the (010) 180° DW in polar Pca21-phase Hf₀.₉₄₄La₀.₀₂₈Ta₀.₀₂₈O₂ (tetragonal mode unchanged in sign across the wall, no offset between polar layers, one random occupation of a 216-site cell) was studied in r2SCAN on r2SCAN+rVV10 geometries (remark: not checked against measurements; its three steps pass no Ta), where its average barrier for the planar wall to advance one step, O not leaving its cation tetrahedron equals 76 mJ/m².